Computed values

r²SCAN predicts that ZnCu₂SiTeS₃ (P1) has a static relative permittivity of 10. r²SCAN predicts that zircon-type LuAsO₄ has a static relative permittivity of 10. r²SCAN predicts that CdGe2O5 (P-1) has a static relative permittivity of 13. r2SCAN+U, with PBEsol+U's ε∞ gives Bi2CoMnO6 (C2/c) a static relative permittivity of 47.